Compound  Space group  System  Theory  Remark  Result
Cd16FeSi15N32  P1  -  r2SCAN  -  V/N 11.9 Å^3/atom
tetragonal Ba₃Dy₂O₆  I4/mmm, tetragonal  gap: HSE06  the Bethe-Salpeter equation (on r2SCAN's bands)  -  E_b^BSE (lowest singlet exciton) 0.639 eV; splitting between the lowest singlet and the first non-dark singlet 460 meV; E(S_1) − E(T_1) 12.8 meV
monoclinic Ca₂Ni₃O₈  C2/m, monoclinic  -  r2SCAN+U  -  elongation of the crystal's equilibrium form 1.26; degree of flatness of the equilibrium particle shape 1.174; fraction of the Wulff shape covered by the predominant {hkl} family 46 %; area-averaged γ of the equilibrium crystal shape (ECS) 1.31 J/m^2; formation energy of a 5 nm nanoparticle -1.470 eV atom⁻¹; Wulff crystal sphericity 0.90
orthorhombic Hf₂Cu₂Ga₃  Cmcm, orthorhombic  -  r2SCAN  -  theoretical E_gap 0.00 eV
orthorhombic CdBeTe₂  Pna2₁, orthorhombic  silver interstitial defect  r2SCAN+rVV10  -  relaxation volume Ω_rel of an interstitial silver atom 16.1 Å³; change in the cell's net magnetic moment due to a single silver interstitial 0.00 μB
Sr2Al2O5  Ima2  interstitial Mg  the study of a defect (r2SCAN, against HSE06's band edges)  -  defect formation energy E_f (E_F at midgap, most favorable chemical potentials) 1.11 eV; interstitial formation energy at mid-gap (elemental reference) 0.36 eV
orthorhombic YMoC₂  Pnma, orthorhombic  (102)-oriented surface  r2SCAN  -  surface formation energy 1.80 J/m^2
orthorhombic KTiTaO₅  Pnma, orthorhombic  -  r2SCAN  -  volumetric mass density 5.13 g cm⁻³; E_hull (compound itself excluded from the hull) 20 meV atom⁻¹; cohesion energy 6.52 eV atom⁻¹
tetragonal Cr₅B₃  I4/mcm, tetragonal  (103)-oriented surface, without spin polarization  r2SCAN  -  surface formation energy 3.77 J/m^2
cubic HfZrW₄  F4̄3m, cubic  -  r2SCAN  -  bulk elastic modulus 227 GPa
tetragonal Ti₂Mo₃Si₃  I4/m, tetragonal  (101)-oriented surface  r2SCAN  -  surface formation energy 2.22 J/m^2
Mg2HgTe3  Cc  interstitial Co  the study of a defect (r2SCAN+rVV10, against HSE06's band edges)  -  defect formation energy E_f (E_F at midgap, most favorable chemical potentials) 1.67 eV; interstitial formation energy at mid-gap (elemental reference) 1.67 eV
hexagonal Mn₂Fe₃Ge  P6₃/mmc, hexagonal  (112̄3)-oriented surface  r2SCAN  -  surface formation energy 1.84 J/m^2
TaZn7Ge8As12P4  P1  -  HSEsol  -  theoretical E_gap 0.00 eV
orthorhombic LiLa₂Ge₃  Fmmm, orthorhombic  -  r2SCAN+rVV10  with most of the surface rearranged  elongation of the crystal's equilibrium form 1.21; degree of flatness of the equilibrium particle shape 1.028; fraction of the Wulff shape covered by the predominant {hkl} family 39 %; area-averaged γ of the equilibrium crystal shape (ECS) 1.03 J/m^2; formation energy of a 5 nm nanoparticle -0.664 eV atom⁻¹; Wulff crystal sphericity 0.95
Sr2CoMoO6  C2/m  -  r2SCAN+U  -  total magnetic moment per atom 0.00 μB/atom
rhombohedral RhBO₃  R3̄c, rhombohedral  start: r²SCAN  GW (G0W0@r2SCAN)  -  theoretical E_gap 2.86 eV
trigonal Au₂Ga₂Sb  P3̄m1, trigonal  -  r2SCAN  -  volumetric mass density 10.45 g cm⁻³; E_hull (compound itself excluded from the hull) 197 meV atom⁻¹; cohesion energy 3.01 eV atom⁻¹; electronic density of states at the Fermi level N(E_F) 0.35 per eV per atom
hexagonal Zr₅BBi₃  P6₃/mcm, hexagonal  (101̄0)-oriented surface  the study of adsorption in BEEF-vdW (on RPBE's structures)  -  BEEF-vdW error estimate for E_ads(H) 0.07 eV
orthorhombic LaY₂Ge₄  Immm, orthorhombic  (112)-oriented surface  r2SCAN  -  surface formation energy 0.84 J/m^2
tetragonal PbZrO₄  I4₁/a, tetragonal  -  r2SCAN  -  volumetric mass density 8.23 g cm⁻³; E_hull (compound itself excluded from the hull) 46 meV atom⁻¹; cohesion energy 5.59 eV atom⁻¹
trigonal BaZn₂As₂  P3̄m1, trigonal  -  r2SCAN  -  volumetric mass density 5.76 g cm⁻³; E_hull (compound itself excluded from the hull) 40 meV atom⁻¹; cohesion energy 2.94 eV atom⁻¹
tetragonal MgIn₂GeN₄  I4̄2m, tetragonal  -  TASK  -  theoretical TASK lowest direct band gap minus fundamental band gap 0.00 eV
hexagonal Sc₂Fe₃Ru  P6₃/mmc, hexagonal  (101̄0)-oriented surface  r2SCAN+rVV10  -  E_vac − E_F 3.55 eV
orthorhombic VCoAl  Cmcm, orthorhombic  -  r2SCAN  -  volumetric mass density 6.28 g cm⁻³; E_hull (compound itself excluded from the hull) 49 meV atom⁻¹; cohesion energy 4.69 eV atom⁻¹; electronic density of states at the Fermi level N(E_F) 0.44 per eV per atom
LaGaSe2  Cmcm  -  HSE06+D3  -  V/N 26.3 Å^3/atom
cubic Ba₆ZrO₈  Fm3̄m, cubic  hafnium on the barium site  the study of a defect in DD-RSH-CAM (with r2SCAN's lattice and size correction)  -  DD-RSH-CAM depth of the defect's deepest level from the nearer band edge 0.64 eV
orthorhombic CaAl₂Se₄  Cccm, orthorhombic  -  r2SCAN  -  volumetric mass density 3.83 g cm⁻³; E_hull (compound itself excluded from the hull) 6 meV atom⁻¹; cohesion energy 4.17 eV atom⁻¹
triclinic Cu₇Zn₅  P1̄, triclinic  -  r2SCAN  -  total magnetic moment per atom 0.00 μB/atom
orthorhombic Y₂CuTe  Cmcm, orthorhombic  -  r2SCAN+rVV10  -  heat of formation -0.88 eV atom⁻¹
tetragonal BaCdAsF  P4/nmm, tetragonal  (102)-oriented surface  r2SCAN+rVV10  -  ionization potential 3.51 eV
monoclinic Ba₃Ca₂Si₂N₆  C2/c, monoclinic  (110)-oriented surface  r2SCAN  -  surface formation energy 0.82 J/m^2